Computed values

According to r2SCAN, a free-standing 0.84 nm thick (10-10) film of MoP (P-6m2) (6 atomic layers, unlike faces with the top one P-terminated, with 9.7 O atoms/nm² adsorbed in an ordered layer on the top face) has a perpendicular offset Δz of O above the highest-lying atom of the film of 1.17 Å and a d_min(O_ads–P) of 1.54 Å.